DFT results

formula  symmetry  system  method  remark  result
(2 2 1)-oriented L12 FePd₃ surface  -  -  DFT-r2SCAN  -  surface energy γ 1.80 J/m^2
V₂Hg₂C (vanadium mercury carbide)  P3̄m1, trigonal  -  DFT-r2SCAN  -  formation energy from the elements -0.27 eV/atom
KNaBa7Al12O24Te  Pm  -  DFT-r2SCAN  -  formation energy from the elements -3.12 eV/atom
Y₃Zr₂Sn₂Sb (yttrium zirconium tin antimonide)  I4/mmm, tetragonal  (0 0 1) slab  DFT-r2SCAN  on the Y side of (001), next to Y  E_FS(CH₄ dissociation, adjacent fragments, r²SCAN) 0.85 eV
Fe2RhAu2  I4/mmm  -  DFT-r2SCAN  -  formation energy from the elements -0.02 eV/atom
YAuS₂ (yttrium gold sulfide)  R3̄m, rhombohedral  (0001) slab  DFT-r2SCAN  -  surface energy γ 0.53 J/m^2
Tm₂SbTe₃  P4̄m2, tetragonal  -  r2SCAN+rVV10  -  theoretical density 8.45 g cm⁻³; decomposition energy (negative if stable) 102 meV/atom; electronic DOS g(E_F) 0.13 per eV per atom
NaAgF2  R-3m  -  DD-r2SCANH with spin-orbit coupling  -  theoretical band gap 5.67 eV
ordered Cd₀.₅Zn₀.₅O  Pna2₁, orthorhombic  -  DFT-r2SCAN  -  magnetization M 0.00 μB per atom
Sr₂Sb₂O₇  Fd3̄m, cubic  -  DFT-r2SCAN  -  incompressibility 147 GPa
intermetallic BaAu  Cmcm, orthorhombic  -  DFT-r2SCAN  -  magnetization M 0.00 μB per atom
Cu₆IrO₈ (copper iridium oxide)  P1̄, triclinic  -  DFT-r2SCAN  -  magnetization M 0.07 μB per atom